Task: estimate the hybrid DFT (HSE06) result for monoclinic C₁₂H₁₇IO₃ (P2₁).
Answer: computed minimum vertical gap between the valence and conduction bands 4.62 eV, computed band gap with SOC 4.51 eV and computed minimum direct band gap with spin-orbit coupling 4.54 eV

Task: estimate the hybrid DFT (HSE06) result for tetragonal InOF (P4₁2₁2).
Answer: computed minimum vertical gap between the valence and conduction bands 3.20 eV and computed band gap with SOC 3.20 eV

Task: estimate the hybrid DFT (HSE06) result for rhombohedral K₃Au₃As₂ (R3̄m).
Answer: computed minimum vertical gap between the valence and conduction bands 1.39 eV, computed band gap with SOC 1.13 eV and computed minimum direct band gap with spin-orbit coupling 1.13 eV

Task: estimate the hybrid DFT (HSE06) result for CsAgZn2Cl6 (C2/c).
Answer: computed minimum vertical gap between the valence and conduction bands 4.31 eV and computed band gap with SOC 4.24 eV

Task: estimate the hybrid DFT (HSE06) result for C21H30CuF6Sb (R3).
Answer: computed minimum vertical gap between the valence and conduction bands 4.76 eV, computed band gap with SOC 4.75 eV and computed minimum direct band gap with spin-orbit coupling 4.76 eV

Task: estimate the DFT (r2SCAN) result for RuAsSe (P21).
Answer: computed minimum vertical gap between the valence and conduction bands 1.29 eV

Task: estimate the hybrid DFT (HSE06) result for Na2TiSnCl8 (P2/m).
Answer: computed minimum vertical gap between the valence and conduction bands 0.93 eV, computed band gap with SOC 0.91 eV and computed minimum direct band gap with spin-orbit coupling 0.92 eV

Task: estimate the hybrid DFT (HSE06) result for YCdInCl6 (P-31c).
Answer: computed minimum vertical gap between the valence and conduction bands 3.77 eV and computed band gap with SOC 3.76 eV